Calculated properties

intermetallic TaSn₂ (P6₂22); r²SCAN; magnetic moment per atom: 0.0 μB/atom
SmAsO4 (I41/a); r²SCAN (remark: 4f moments left out); magnetic moment per atom: 0.0 μB/atom